Calculated properties

| formula | symmetry | system | theory | result |
|---|---|---|---|---|
| hP6-WB2 (10-10) surface | - | 10.1 Å thin film | r²SCAN | mean nearest-neighbor separation 1.902 Å; distance between the top and bottom atomic planes of the slab 8.017 Å; shortest interatomic distance 1.667 Å |
| Pt2SnBi | P-6m2 | neutral antisite Bi on the Pt sublattice, calculated in a cell of 32 atoms | HSE | near-Fermi-level density of states (DOS, window half-width ≈ 0.4 eV) 0.357 states/eV per atom |